Simulation summary

CoPt, (001) film, about 7 Å thick; HSE06 hybrid DFT; computed E_g: 0.00 eV
ScYN₂ (space group I4₁/amd, #141), (110) slab, 13.3-Å-thick slab; HSE06 hybrid DFT; computed E_g: 1.49 eV
diindium selenide (In₂Se) (space group C2/m, #12); r2SCAN meta-GGA; computed E_g: 0.00 eV
LuFrS₂ (space group P6₃/mmc, #194), (112̄0) slab, 4.0-Å-thick slab; HSE06 hybrid DFT; computed E_g: 3.77 eV
Pd3In2Sb (space group Cmcm), (100) surface, 12.2 Å film; HSE06 hybrid DFT; computed E_g: 0.00 eV
MoW₂ (space group I4/mmm, #139), (101) slab, 11.9-Å-thick slab; HSE06 hybrid DFT; computed E_g: 0.00 eV
CsTlO2 (space group R-3m), (11-20) surface, 7.1 Å film; WC; computed E_g: 1.72 eV
InSc₂S (space group R3m, #160), (112̄0) slab, 8.8-Å-thick slab; DFT (PBEsol); computed E_g: 0.00 eV
Cu₂Hf (space group P6/mmm, #191), (101̄1) slab, 6.7-Å-thick slab; HSE06 hybrid DFT; computed E_g: 0.00 eV
Sn₆CuAu₂Ni₃ (space group P3̄1m, #162), (112̄0) slab, 3.5-Å-thick slab; DFT (PBEsol); computed E_g: 0.00 eV
AlNiSc (space group P6̄2m, #189), (101̄0) slab, 5.9-Å-thick slab; HSE06 hybrid DFT; computed E_g: 0.00 eV
Pt₂NbTaSi₂ (space group Pmn2₁, #31); WC; computed E_g: 0.00 eV
V3Ru4Zn (space group R-3m), (11-20) surface, 4.2 Å film; HISS; computed E_g: 0.00 eV
Ga₂Ag₃Sr (space group C2/m, #12), (100) slab, 14.8-Å-thick slab; HSEsol; computed E_g: 0.00 eV
LaMn2SiN (space group Cmcm), (100) surface, 3.8 Å film; HSE06 hybrid DFT (remark: not the ground state); computed E_g: 0.00 eV
In₂NiCa (space group Cmcm, #63), (001) slab, 15.0-Å-thick slab; HSE06 hybrid DFT; computed E_g: 0.00 eV
VTi₂Si₆ (space group C222, #21); HSE06 hybrid DFT; computed E_g: 0.00 eV
Zr₂CaSrO₆ (space group Pmn2₁, #31); BLYP; computed E_g: 3.93 eV
Ti8AlSb2 (space group C2/m), (110) surface, 11.8 Å film; HISS; computed E_g: 0.00 eV
YNiAs (space group Cmcm); HSE06 hybrid DFT; computed E_g: 0.00 eV
Al₂PdPtBa (space group Cmme, #67); r2SCAN+SOC; computed E_g: 0.00 eV
MoWNbTa (space group P4mm, #99), (110) slab, 6.8-Å-thick slab; HSE06 hybrid DFT; computed E_g: 0.00 eV
InAg₂Au (space group I4̄m2, #119), (100) slab, 8.3-Å-thick slab; DFT (PBEsol); computed E_g: 0.00 eV
In₅Ag (space group P4/mmm, #123), (110) slab, 9.2-Å-thick slab; HSE06 hybrid DFT; computed E_g: 0.00 eV
Sc2MnRh3 (space group P-3m1), (11-20) surface, 8.8 Å film; AM05; computed E_g: 0.00 eV
InBaP (space group Pnma, #62), (100) slab, 7.6-Å-thick slab; DFT (PBEsol); computed E_g: 0.00 eV
Al₂CuSe₄ (space group I4̄2m, #121), (101) slab, 4.8-Å-thick slab; HSE06 hybrid DFT; computed E_g: 0.00 eV
NbTa₁₀ (space group C2/m, #12), (001) slab, 7.1-Å-thick slab; HSE12s; computed E_g: 0.00 eV
Zn8Te3Se5 (space group Cm); rMGGAC; computed E_g: 2.05 eV
TiCsSeS₂ (space group P1̄, #2), (110) slab, 13.7-Å-thick slab; HSE06 hybrid DFT; computed E_g: 1.15 eV
Cu₁₂W₂Zn (space group C2/m, #12); HSE06 hybrid DFT; computed E_g: 0.00 eV
GaPd₂Ba (space group P6₃/mmc, #194), (101̄0) slab, 3.8-Å-thick slab; mBEEF; computed E_g: 0.00 eV